PBEsol gives orthorhombic Sr3SiO (Imma) a G_Hill of 23.21 GPa, a VRH Young's modulus of 60.50 GPa, a Poisson's ratio from the Hill-averaged bulk and shear moduli of 0.303, a polycrystalline longitudinal sound velocity of 4.486 km s⁻¹, a polycrystalline shear wave velocity of 2.385 km s⁻¹ and a Debye temperature from elastic constants of 271.4 K.
PET-MAD-S 1.6 (machine-learned potential) gives tetragonal Sc3TiIr4 (P4/mmm) a G_Hill of 63.80 GPa, a VRH Young's modulus of 169.7 GPa, a C11 of 251.0 GPa, a C12 of 98.66 GPa, a C13 of 147.1 GPa and a C33 of 211.5 GPa.
SevenNet-l3i5 (machine-learned potential) gives tetragonal Ba2AgO4 (I4/mmm) a G_Hill of 35.79 GPa, a VRH Young's modulus of 92.73 GPa, a C11 of 141.5 GPa, a C12 of 51.67 GPa, a C13 of 43.47 GPa and a C33 of 122.6 GPa.
r²SCAN predicts that cubic ordered AlSb0.25P0.75 (P-43m) has a G_Hill of 45.49 GPa, a VRH Young's modulus of 114.5 GPa, an ω_max(Γ) of the simulation cell of 412.7 cm⁻¹, an E_mix (ref. AlP and AlSb, both F-43m) of 64.93 meV per atom, a Poisson's ratio from the Hill-averaged bulk and shear moduli of 0.259 and a Vickers hardness (empirical model) of 6.870 GPa.
PET-OMAD-S (machine-learned potential) predicts that orthorhombic ordered Hf0.5Ti0.5Te2 (Imma) has a G_Hill of 19.42 GPa, a VRH Young's modulus of 49.70 GPa, a Poisson's ratio from the Hill-averaged bulk and shear moduli of 0.280, a polycrystalline longitudinal sound velocity of 2.935 km s⁻¹, a polycrystalline shear wave velocity of 1.623 km s⁻¹ and a Debye temperature from elastic constants of 178.0 K.
MACE-MPA-0 (machine-learned potential) predicts that monoclinic Au6Ag5Ge (C2/m) has a G_Hill of 17.95 GPa, a VRH Young's modulus of 50.80 GPa, a Poisson's ratio from the Hill-averaged bulk and shear moduli of 0.415, a polycrystalline longitudinal sound velocity of 3.000 km s⁻¹, a polycrystalline shear wave velocity of 1.142 km s⁻¹ and a Debye temperature from elastic constants of 147.1 K.
r²SCAN gives monoclinic CsRb2Cr3Se6 (Cm) a G_Hill of 28.80 GPa, a VRH Young's modulus of 71.83 GPa, a max. atomic spin moment ms of 3.140 μB, an E_mix (ref. RbCrSe2 and CsCrSe2, both R3m) of 4.173 meV per atom, a Poisson's ratio from the Hill-averaged bulk and shear moduli of 0.247 and a polycrystalline longitudinal sound velocity of 4.108 km s⁻¹.
PET-OMat-S+D3(BJ) (machine-learned potential) gives BaLaCuS3 (Cmcm) a G_Hill of 23.11 GPa, a VRH Young's modulus of 60.38 GPa, a Poisson's ratio from the Hill-averaged bulk and shear moduli of 0.306, a polycrystalline longitudinal sound velocity of 4.082 km s⁻¹, a polycrystalline shear wave velocity of 2.157 km s⁻¹ and a Debye temperature from elastic constants of 247.9 K.
EAM (force field) predicts that Pt8AgAu (P2/m) has a G_Hill of 50.51 GPa, a VRH Young's modulus of 141.0 GPa, an ω_max(Γ) of the simulation cell of 192.4 cm⁻¹, an E_mix (ref. Pt4Ag and Pt4Au, both R-3m) of -4.057 meV per atom, a Poisson's ratio from the Hill-averaged bulk and shear moduli of 0.395 and a polycrystalline longitudinal sound velocity of 3.801 km s⁻¹.
GAM gives orthorhombic In3GaP2Sb2 (Amm2) a G_Hill of 26.61 GPa, a VRH Young's modulus of 65.96 GPa, an ω_max(Γ) of the simulation cell of 270.3 cm⁻¹, a Poisson's ratio from the Hill-averaged bulk and shear moduli of 0.240, a Vickers hardness (empirical model) of 4.018 GPa and a polycrystalline longitudinal sound velocity of 3.980 km s⁻¹.
PET-OMAD-S (machine-learned potential) predicts that tetragonal Pd5Au2Te (I4/mmm) has a G_Hill of 39.32 GPa, a VRH Young's modulus of 109.1 GPa, a C11 of 206.9 GPa, a C12 of 124.5 GPa, a C13 of 151.0 GPa and a C33 of 193.1 GPa.
PET-OMat-S (machine-learned potential) predicts that trigonal MgAgCl3 (P-31m) has a G_Hill of 7.48 GPa, a VRH Young's modulus of 19.32 GPa, a C11 of 52.83 GPa, a C12 of 24.43 GPa, a C13 of 2.18 GPa and a C33 of 14.24 GPa.
PET-OMat-S (machine-learned potential) predicts that monoclinic Ni4In3Bi3 (Pm) has a G_Hill of 19.41 GPa, a VRH Young's modulus of 53.20 GPa and a Poisson's ratio from the Hill-averaged bulk and shear moduli of 0.371.
PBEsol gives CaYIr (F-43m) a G_Hill of 20.86 GPa, a VRH Young's modulus of 56.99 GPa, a C11 of 142.7 GPa, a C12 of 34.72 GPa, a C44 of 9.63 GPa and a Poisson's ratio from the Hill-averaged bulk and shear moduli of 0.366.
MACE-MPA-0 (machine-learned potential) predicts that cubic Ti5Ni3 (Im-3m) has a G_Hill of 38.23 GPa, a VRH Young's modulus of 104.7 GPa, a C11 of 176.7 GPa, a C12 of 112.5 GPa, a C44 of 42.98 GPa and a Poisson's ratio from the Hill-averaged bulk and shear moduli of 0.370.
PBEsol gives orthorhombic KZrF5 (Immm) a G_Hill of 12.12 GPa, a VRH Young's modulus of 31.79 GPa, a Poisson's ratio from the Hill-averaged bulk and shear moduli of 0.311, a polycrystalline longitudinal sound velocity of 4.091 km s⁻¹ and a polycrystalline shear wave velocity of 2.143 km s⁻¹.
PET-OMat-S (machine-learned potential) predicts that Ag2Cd2Ga2TeSe5 (P1) has a G_Hill of 15.68 GPa, a VRH Young's modulus of 42.07 GPa, an ω_max(Γ) of the simulation cell of 245.4 cm⁻¹, an E_mix (ref. AgCdGaTe3 and AgCdGaSe3, both Cc) of -1.442 meV per atom, a Poisson's ratio from the Hill-averaged bulk and shear moduli of 0.342 and a polycrystalline longitudinal sound velocity of 3.474 km s⁻¹.
PET-OMAD-S (machine-learned potential) gives rhombohedral Rb2KCu3AsP (R3m) a G_Hill of 6.95 GPa, a VRH Young's modulus of 18.98 GPa, an ω_max(Γ) of the simulation cell of 365.0 cm⁻¹, an E_mix (ref. Rb2KCu3As2 and Rb2KCu3P2, both R-3m) of -0.602 meV per atom, a Poisson's ratio from the Hill-averaged bulk and shear moduli of 0.365 and a polycrystalline longitudinal sound velocity of 2.799 km s⁻¹.
PBEsol gives monoclinic PbCdSn2Se4 (C2/m) a G_Hill of 23.64 GPa, a VRH Young's modulus of 62.27 GPa, a Poisson's ratio from the Hill-averaged bulk and shear moduli of 0.317, a polycrystalline longitudinal sound velocity of 3.557 km s⁻¹, a polycrystalline shear wave velocity of 1.840 km s⁻¹ and a Debye temperature from elastic constants of 207.1 K.
r²SCAN gives orthorhombic K2AgAuSe2 (Amm2) a G_Hill of 17.41 GPa, a VRH Young's modulus of 44.56 GPa, a Poisson's ratio from the Hill-averaged bulk and shear moduli of 0.279, a polycrystalline longitudinal sound velocity of 3.219 km s⁻¹, a polycrystalline shear wave velocity of 1.781 km s⁻¹ and a Debye temperature from elastic constants of 196.3 K.
PET-OMAD-S (machine-learned potential) gives tetragonal ordered W0.5Mo0.5Pt2 (P4/mmm) a G_Hill of 108.4 GPa, a VRH Young's modulus of 286.9 GPa, a C11 of 442.7 GPa, a C12 of 149.1 GPa, a C13 of 212.9 GPa and a C33 of 406.6 GPa.
PET-OMat-S (machine-learned potential) predicts that tetragonal PtCd4 (I4/m) has a G_Hill of 19.22 GPa, a VRH Young's modulus of 53.30 GPa, a C11 of 99.92 GPa, a C12 of 60.34 GPa, a C13 of 74.04 GPa and a C33 of 91.04 GPa.
PET-OMat-S (machine-learned potential) gives tetragonal IrNi4Zn5 (P4/mmm) a G_Hill of 42.99 GPa, a VRH Young's modulus of 118.2 GPa, a C11 of 171.7 GPa, a C12 of 164.3 GPa, a C13 of 135.1 GPa and a C33 of 208.1 GPa.
PET-OMat-S (machine-learned potential) gives monoclinic Co2Cu5 (C2/m) a G_Hill of 59.20 GPa, a VRH Young's modulus of 157.7 GPa, a Poisson's ratio from the Hill-averaged bulk and shear moduli of 0.332, a polycrystalline longitudinal sound velocity of 5.120 km s⁻¹, a polycrystalline shear wave velocity of 2.569 km s⁻¹ and a Debye temperature from elastic constants of 379.8 K.